DFT results

Task: estimate the r²SCAN+U result for Ni2CrO2(BO3) ludwigite.
Answer: magnetic moment 0.00 μ_B/atom

Q: What does r²SCAN+rVV10 give for scandium indium sulfide (ScInS3) [Cmc2_1]?
A: The magnetic moment is 0.00 μ_B/atom.